Simulation summary

ZrP2O6F2, neutral O vacancy in a sheet, 33-atom cell
functional: HSE06
thickness between the outermost atoms: 6.247 Å
average outward relaxation of the first-neighbor shell around the defect: -0.473 Å
largest displacement magnitude among host-lattice atoms: 0.583 Å